LAK on r²SCAN geometries predicts that a Ga atom (with a share of the trapped electrons; neighbours O at 1.87, 1.90 and 1.96 Å; nearest metal Zn at 2.71 Å; 2.79 Å from the defect) at interstitial H (charge -1; as a hydroxyl; nearest metals Zn at 2.3 Å, Ga at 2.4 Å, Ga at 2.5 Å, Ga at 2.7 Å and Ga at 2.8 Å) in amorphous gallium-zinc oxide (2:1 Ga:Zn) (remark: such values missed their lab check; a learned potential made the glass; metals trap two of the electrons; includes a lasting rearrangement of the glass; the sign means little, as η is near 1) has a ⁷¹Ga C_Q of 16.1 MHz and an EFG tensor asymmetry of 0.93.
HSE06 on r²SCAN geometries predicts that a Ga atom (with a share of the trapped electrons; neighbours O at 1.86, 1.91 and 1.98 Å; nearest metal Ga at 2.38 Å; 5.47 Å from the defect) at interstitial H (charge -1; as a hydroxyl; nearest metals Ga at 2.6 Å, Ga at 2.6 Å, Ga at 2.8 Å, Ga at 2.8 Å and In at 3.0 Å) in amorphous In-Ga oxide (In:Ga = 1:5) (remark: such values missed their lab check; a learned potential made the glass; the structure isn't a minimum in HSE06; metals trap two of the electrons, and in HSE06 such forms are almost never as stable as charge +1; includes a lasting rearrangement of the glass) has a ⁷¹Ga C_Q of 22.9 MHz and an EFG tensor asymmetry of 0.51.
HSE06 on r²SCAN geometries gives a Ga atom (bonded to 5 O; 3.26 Å from the defect) at interstitial H (charge -1; as a hydroxyl; nearest metals Ga at 2.4 Å, Ga at 2.5 Å, Ga at 2.7 Å, Ga at 3.3 Å and Ga at 3.3 Å) in Ga2O3 in the amorphous phase (remark: such values missed their lab check; a learned potential made the glass; metals trap two of the electrons; includes a lasting rearrangement of the glass) a ⁷¹Ga C_Q of 11.5 MHz.